The reaction Si-CH3 + H2S → Si-SH + CH4 of one molecule with one Si-CH3 bond in OSG (SiCOH) with one methyl group per Si atom (modeled as Si22C22O33H66) (at one 1.84 Å bond picked as typical, with the attacked Si bonded to O at 1.63, O at 1.63, O at 1.63 and C at 1.84 Å, and the leaving C to 3 H and 1 Si at angles of 111°, 111° and 111° to the bond, with the molecule beside it, before it reacts) was studied in r2SCAN+rVV10 (remark: the glass is a bond-switching model), where its d(Si–C) between the attacked and leaving atoms equals 1.85 Å, its d(Si–S) between the attacked atom and the S from the molecule equals 3.86 Å, its separation between the incoming molecule's S and the transferred H equals 1.34 Å and its distance d(C–H) between the leaving and transferred atoms equals 2.87 Å.